With r2SCAN, we obtain for the Mg-doped Σ19(331)[1-10] symmetric tilt GB of fcc Al (1 solute atom per 0.87 nm²) (remark: not checked against measurements) a free-surface segregation energy from a substitutional site in bulk Al (negative if bound) (solute at its most stable site on either fracture surface) of -0.52 eV.